WC gives In2SbAs (P-4m2) (remark: doubtful: it includes the strain energy of another functional's geometry) a formation energy referenced to the F-43m phases of InAs and InSb of 21.21 meV atom⁻¹.